Calculated properties

Calculations on the Ca1 Cu4 Ge4 La1 (010) surface (space group C2/m, No. 12) (film thickness 8.4 Å) with DFT-PBE yield an E_surf of 1.14 J m⁻².